optB88-vdW//rev-vdW-DF2 predicts that the reaction NH3* → NH2* + H* on Ru(0001) precovered with 2.0 tmm per nm² (1.02 nm² cell, tmm: trimethylenemethane) (remark: the same calculation in rev-vdW-DF2 missed its lab check on clean surfaces' barriers) has an activation barrier from the adsorbed reactant of 1.15 eV, a reverse activation barrier from the separately adsorbed products of 1.47 eV and an energy of the transition state less that on the clean surface, both relative to the gas of 0.17 eV. RPBE//rev-vdW-DF2 gives the reaction HN(CH3)2* → CH3NHCH2* + H* on Mo(110) an activation barrier from the adsorbed reactant of 0.78 eV and an energy of the transition state relative to the gas-phase reactant of 0.30 eV.